DFT results

* Ti at the Σ17 (530)[001] symmetric tilt grain boundary in bcc Mo, 1.15 solute atoms per nm²: RPBE (remark: the same calculation in r2SCAN missed its lab check; the solute's site lies off the boundary plane) segregation energy at the most favorable segregation site, referenced to the lowest-energy bulk Mo site (negative means segregation is favorable) 0.09 eV